Calculated properties

r2SCAN+rVV10 run on cubic MgRuSb (F-43m, No. 216) finished: enthalpy of formation = -0.1 eV atom⁻¹
r2SCAN run on hexagonal TaGa₂ (P6₃/mmc, No. 194) finished: G-modulus = 36 GPa, elastic modulus (E) = 100 GPa
HSE06 run on Cr15Ta16O84(SO4) (R3m) finished: bandgap calculated with spin–orbit coupling (SOC) = 3.09 eV
r2SCAN+rVV10 run on orthorhombic SrPtCd₂ (Cmcm, No. 63) finished: net spin moment = 0.0 μ_B/atom
r2SCAN run on Ba2Ge (Pnma) finished: bulk modulus B = 24 GPa
r2SCAN with spin-orbit coupling run on tetragonal ordered Hg₀.₅Cd₀.₅Se (P-4m2, No. 115) finished: signed inversion gap at the r2SCAN level (positive if normal, negative if inverted) = 0.09 eV
HSE06 run on trigonal Mo₃₂OS₆₃ (P3m1, No. 156) finished: calculated energy band gap = 1.4 eV
r2SCAN run on monoclinic Al₂Sn₂O₇ (C2/c, No. 15) finished: r2SCAN electronic dielectric constant = 3.23
r2SCAN, against HSE06's band edges run on monoclinic Ag₂ZnIn₂S₅ (Cm, No. 8), interstitial N atom (Nᵢ) finished: donor level below the CBM = 0.90 eV, acceptor charge transition level referenced to the VBM = 1.16 eV, deepest defect level measured from the nearest band edge = 0.34 eV
r2SCAN run on monoclinic FeV₂Se₄ (C2/m, No. 12) finished: net spin moment = 0.0 μ_B/atom
r2SCAN+rVV10 run on orthorhombic H₅BNCl (Cmc2₁, No. 36) finished: bulk modulus B = 15 GPa
r2SCAN+rVV10 run on trigonal TiRh₃Zn₂ (11-20) surface (P-3m1, No. 164) finished: E_vac − E_F = 4.7 eV
r2SCAN run on orthorhombic Hf₃CN₂ (Immm, No. 71), Os as a dilute alloying solute finished: Os solution energy E_sol = 3.22 eV, dissolution energy of osmium at saturation = 3.22 eV, ΔV_rel(Os) = -3.7 Å3
r2SCAN run on Fe5Pt3 (P4/mmm) (remark: the magnetic order is undecided) finished: maximum atomic magnetic moment μ_max = 3.31 μB, magnetic polarization J = 1.77 T, modulus of the electron spin polarization P(E_F) = 62 %, min(E_non-FM) − E_FM = 2 meV per magnetic atom
r2SCAN run on tetragonal AgZn₂InPo₄ (001) surface (I-42m, No. 121) finished: γ_surf = 0.3 J m-2
PBEsol run on orthorhombic ThGe₂ (thorium digermanide) (Cmmm, No. 65), (101) facet finished: γ_surf = 1.2 J m-2
r2SCAN run on tetragonal Hf₄PdAg (103) surface (P4/mmm, No. 123) finished: E_vac − E_F = 4.0 eV
HSE06 run on tetragonal ordered ZnSn₀.₅Ge₀.₅P₂ (I-4, No. 82) finished: calculated lowest direct bandgap = 2.06 eV, bandgap calculated with spin–orbit coupling (SOC) = 1.87 eV
r2SCAN run on cubic YGe₆₄ (P-43m, No. 215), interstitial C atom (Cᵢ) (remark: with the framework broken) finished: E_bind (single C interstitial) = -2.02 eV
r2SCAN+rVV10 run on rhombohedral WSe₇F₄₈ (01-15) surface (R-3, No. 148) finished: γ_surf = 0.1 J m-2
r2SCAN run on orthorhombic CaInCrS₄ (Imma, No. 74) finished: atomic volume = 23 Å³/atom
the study of doping limits (r2SCAN, against HSE06's band edges) run on Cd3BeSe4 (I-42m) finished: n-type pinning energy below the CBM = -0.49 eV, p-type Fermi level limit above E_v = -0.22 eV
r2SCAN+rVV10 run on rhombohedral CaSn₂As₂ (R-3m, No. 166) finished: atomic volume = 26 Å³/atom
r2SCAN+rVV10 run on hexagonal YAuSn (P6₃mc, No. 186) finished: net spin moment = 0.0 μ_B/atom